Calculated properties

r2SCAN meta-GGA run on Na2Er2HfS6 (sodium erbium hafnium sulfide) (C2/m, #12) finished: nearest neighbours (Hf–S) = 2.56 Å, nearest neighbours (Er–S) = 2.69 Å, nearest neighbours (Na–S) = 2.88 Å
r2SCAN meta-GGA run on Ce2SnS5 (Pbam) finished: net moment = 0.24 μB per atom